Simulation summary

| Compound | Space group | Theory | Result | expt. |
|---|---|---|---|---|
| LuNaAs2O7 | C2 | r2SCAN + SOC | spin-orbit-induced spin splitting in the valence band 23 meV; valence-band spin-splitting coefficient α 0.17 eV Å; spin splitting ΔCB 0.00 meV | - |
| PuPtMgO6 | P-31c | r2SCAN | platinum 5d occupation number per atom 7.5; mean energy of the filled platinum 5d states measured from the valence band edge -4.37 eV; plutonium 6d occupation number per atom 1.5; mean energy of the filled plutonium 6d states measured from the valence band edge -4.61 eV; plutonium 5f occupation number per atom 4.8; mean energy of the filled plutonium 5f states measured from the valence band edge -1.85 eV | - |
| Cu2Na3KAs2 | Pm | r2SCAN | average Bader volume per K atom 20.6 Å³; average Bader volume per Na atom 10.8 Å³; average Bader volume per Cu atom 22.9 Å³; average Bader volume per As atom 40.9 Å³ | - |
| CaSiO3 | C2/c | r2SCAN | formation energy -3.23 eV/atom | CaSiO3 (triclinic, P-1): formation enthalpy = -1635 kJ/mol |
| Ce5Sm3N8 | R-3m | r2SCAN | minimum Ce–N interatomic distance 2.51 Å; minimum Sm–N interatomic distance 2.55 Å | - |
| Ga2NiSc2 | Amm2 | r2SCAN | K0 93 GPa | - |
| CuNi3La | Imma | r2SCAN | plasma energy 2.74 eV; vF,rms 2.92 ×10⁵ m/s; λ × ρ0 20.9 ×10⁻¹⁶ Ω m²; lowest plasma frequency ωp 2.24 eV; largest principal plasma frequency 3.30 eV; product of resistivity and electron mean free path along the most favourable axis 14.3 ×10⁻¹⁶ Ω m² | - |
| C8H14CuN4O8 | P21/c | r2SCAN+rVV10 | hole effective mass mh* at 7° from [001] 17 m0 | - |